Simulation summary

According to PBE, neutral Sb on the In site (site 6 of 6) in In₆P₃AsSb₂ in P3m1 (36-atom supercell, elemental reference states) (remark: doubtful) has a formation energy of 1.54 eV.
At the revPBE level, a neutral Ga vacancy defect (site 3 of 3) in Ga₃AlP₃As in R3m (32-atom supercell, elemental reference states) (remark: doubtful: it includes the strain energy of another functional's geometry) shows a formation energy of 4.04 eV.
According to PBEsol+D3, a neutral Ga vacancy in SrGa2Se4 in Cccm (28-atom cell, from the pure elements) (remark: doubtful: it includes the strain energy of another functional's geometry) has a formation energy of 4.08 eV.
According to PET-OMAD-S (machine-learned potential), neutral Te on the Sb site (site 2 of 4) in SnGe₂Sb₆S₃Te₉ in Cm (42-atom supercell, elemental reference states) (remark: doubtful: it includes the strain energy of another functional's geometry) has a formation energy of 0.96 eV.
At the rev-vdW-DF2 level, a neutral Te vacancy defect (next to 6 Ge) in Ge₂SbGaTe₅ in P3m1 (36-atom supercell, elemental reference states) shows a formation energy of 1.38 eV.
At the r2SCAN level, a neutral P vacancy (site 3 of 8) in In3GaP4 in P3m1 (48-atom cell, from the pure elements) shows a formation energy of 3.56 eV.
At the PBE level, a neutral Ir vacancy in IrCu2 in P-3m1 (under -1.5% of biaxial strain in the (0001) plane ({111} on the underlying cubic axes), 27-atom cell, Cu-rich) shows a formation energy of 1.57 eV.
At the PBE level, a neutral Ta vacancy in TaMoCN in P3m1 (36-atom cell, from the pure elements) shows a formation energy of 3.96 eV.